Q: What does HSE06 hybrid DFT give for a substitutional Cr impurity at the Sn site in cassiterite (tin dioxide) (charge +1, spin 1/2, about D2h symmetry, nucleus: Sn with 6 O at 2.05 to 2.15 Å, 3.69 Å from the atom with the most spin, mean of 4 alike) (remark: the ground state is unsure; the isotropic part lacks core polarization)?
A: The principal ¹¹⁹Sn hyperfine coupling constant of smallest magnitude is -52.0 MHz, the intermediate-magnitude principal value of the ¹¹⁹Sn hyperfine tensor is -52.3 MHz and the principal ¹¹⁹Sn hyperfine coupling constant of largest magnitude is -57.4 MHz.